With CHGNet 0.3.0 (machine-learned potential), we obtain for CoNi3 (P-6m2, #187) (+1.5% biaxial strain in the (0001) plane) an energy relative to the unstrained cell of 4.773 meV/atom and a mean in-plane stress, positive in tension of 4.538 GPa.